DFT results

HSE06 hybrid DFT predicts that La2CuInW4O16 (No. 1) has a calculated band gap of 2.71 eV. r²SCAN+U gives Sr2GeO4 (No. 139) a calculated band gap of 3.54 eV. HSE06 hybrid DFT gives Bi5Ta3O15 (No. 30) a calculated band gap of 2.81 eV. HSE06 hybrid DFT predicts that KZn4As2P (No. 123) has a calculated band gap of 0.67 eV. an optimally tuned hybrid with spin-orbit coupling predicts that ordered Ga0.875Al0.125P (No. 216) has a calculated band gap of 2.39 eV. HSE06 hybrid DFT predicts that Sc2Si2O7 (No. 2) has a calculated band gap of 5.91 eV. r2SCAN meta-GGA gives ScPd6Cu (No. 225) a calculated band gap of 0.00 eV. DD-r²SCANH with spin-orbit coupling predicts that KAsO3 (No. 19) has a calculated band gap of 8.04 eV.